Task: estimate the HSE06 result for S1 Sc2 Se3 Y2 (Pm) (biaxial ε_∥ = -3%, (001) plane).
Answer: DOS within ~0.2 eV of E_F 0.166 states/eV per atom, E(ε) − E(0) 18.46 meV/atom and average in-plane stress (σ_xx + σ_yy)/2 (tensile > 0) -4.749 GPa

Q: What does r2SCAN give for Mo1 Ru6 W1 (P-6m2)?
A: The DOS within ~0.2 eV of E_F is 0.988 states/eV per atom.

Task: estimate the r2SCAN+D3(BJ) result for PbP (P-3m1).
Answer: DOS within ~0.2 eV of E_F 0.527 states/eV per atom and average Fermi velocity 7.764 10⁵ m/s

Task: estimate the LAK result for Ni2 Pd1 Pt1 Si2 (P4mm) (uniaxial [001] strain of +0.8%).
Answer: DOS within ~0.2 eV of E_F 0.172 states/eV per atom, E(ε) − E(0) 0.934 meV/atom and uniaxial stress (+ tensile, − compressive) 2.128 GPa

Task: estimate the rSCAN result for Au1 Hf1 Zn2 (Fm-3m).
Answer: DOS within ~0.2 eV of E_F 0.501 states/eV per atom and average Fermi velocity 4.733 10⁵ m/s

Q: What does HSE06 give for Ti5Te (Cmmm)?
A: The DOS within ~0.2 eV of E_F is 0.683 states/eV per atom, the polycrystalline shear modulus in the Voigt-Reuss-Hill approximation is 57.40 GPa, the Hill-averaged Young's modulus is 148.8 GPa, the ν_H is 0.296, the longitudinal acoustic velocity (polycrystalline average) is 5.849 km s⁻¹ and the transverse sound velocity v_t of the polycrystalline aggregate is 3.148 km s⁻¹.

Task: estimate the LAK result for Y2InN (R-3m).
Answer: DOS within ~0.2 eV of E_F 0.489 states/eV per atom and average Fermi velocity 5.050 10⁵ m/s

Q: What does r2SCAN give for Ag1 Hf1 Sn2 (P4/mmm)?
A: The DOS within ~0.2 eV of E_F is 0.420 states/eV per atom, the average Fermi velocity is 6.111 10⁵ m/s, the direction-averaged ω_p is 5.752 eV, the ω_p (basal plane) is 5.793 eV, the Drude plasma frequency for light polarized along c is 5.671 eV and the directionally averaged resistivity–mean free path product is 12.22 10⁻¹⁶ Ω m².

Task: estimate the HSE06 result for Ga1 Ru1 Zr1 (Imma).
Answer: DOS within ~0.2 eV of E_F 0.734 states/eV per atom

Q: What does LDA give for Cu3 Ir1 (Pmmm)?
A: The DOS within ~0.2 eV of E_F is 0.697 states/eV per atom and the average Fermi velocity is 4.534 10⁵ m/s.

Task: estimate the LDA (VWN) result for Al1 Au1 (P63/mmc) (at the lattice parameters of AuSn).
Answer: DOS within ~0.2 eV of E_F 0.537 states/eV per atom and average Fermi velocity 8.178 10⁵ m/s

Q: What does mBEEF give for B1 Cd1 Pt2 (P-3m1) (remark: doubtful: it relaxed to a cell whose proportions differ from the given one's by over 8%)?
A: The DOS within ~0.2 eV of E_F is 0.354 states/eV per atom and the average Fermi velocity is 6.903 10⁵ m/s.

Task: estimate the r2SCAN+SOC result for Mo1 Ti1 (I4/mmm) (at the lattice parameters of TiNb).
Answer: DOS within ~0.2 eV of E_F 1.416 states/eV per atom

Task: estimate the BEEF-vdW result for Cu2 Ti1 (P6/mmm).
Answer: DOS within ~0.2 eV of E_F 0.811 states/eV per atom and average Fermi velocity 3.720 10⁵ m/s

Task: estimate the AM05 result for Cu5In (P-62m).
Answer: DOS within ~0.2 eV of E_F 0.298 states/eV per atom

Task: estimate the r2SCAN+D4 result for Au4Al3 (I4/mmm).
Answer: DOS within ~0.2 eV of E_F 0.145 states/eV per atom

Q: What does LDA give for C1 Ge1 Si8 (R3m)?
A: The DOS within ~0.2 eV of E_F is 0.066 states/eV per atom.

Task: estimate the OFR2 result for L12 TiPd3 (biaxial ε_∥ = +0.75%, (111) plane) (remark: doubtful: the average over energy may be far from the value at the Fermi level itself, and can even change the other way).
Answer: DOS within ~0.2 eV of E_F 0.505 states/eV per atom

Task: estimate the rVV10 result for Pt1 Te4 V1 (P-3m1).
Answer: DOS within ~0.2 eV of E_F 0.680 states/eV per atom, spin polarization P close to the Fermi level 65.83 %, polycrystalline shear modulus in the Voigt-Reuss-Hill approximation 16.71 GPa, Hill-averaged Young's modulus 44.78 GPa, elastic modulus C11 84.79 GPa and elastic modulus C12 50.20 GPa

Q: What does SOGGA give for tetragonal SrCuO2 (+6.75% shear, axes [110] and [001])?
A: The DOS within ~0.2 eV of E_F is 0.177 states/eV per atom, the average Fermi velocity is 6.771 10⁵ m/s, the E(ε) − E(0) is 10.35 meV/atom and the shear stress is 3.807 GPa.

Q: What does WC give for Sc2HfS4 (Cmmm)?
A: The DOS within ~0.2 eV of E_F is 0.403 states/eV per atom.

Q: What does r2SCAN give for Ta1 W3 (Immm) (biaxial ε_∥ = -1%, (001) plane)?
A: The DOS within ~0.2 eV of E_F is 0.354 states/eV per atom, the average Fermi velocity is 7.977 10⁵ m/s, the E(ε) − E(0) is 5.170 meV/atom and the average in-plane stress (σ_xx + σ_yy)/2 (tensile > 0) is -5.088 GPa.

Q: What does PBEsol give for Ba1 Pt2 Zn2 (I4/mmm)?
A: The DOS within ~0.2 eV of E_F is 0.378 states/eV per atom, the polycrystalline shear modulus in the Voigt-Reuss-Hill approximation is 26.40 GPa, the Hill-averaged Young's modulus is 72.41 GPa, the elastic modulus C11 is 126.5 GPa, the elastic modulus C12 is 58.58 GPa and the elastic modulus C13 is 88.79 GPa.

Task: estimate the rVV10 result for Hf1 Se2 Te2 Zr1 (P2/m).
Answer: DOS within ~0.2 eV of E_F 0.162 states/eV per atom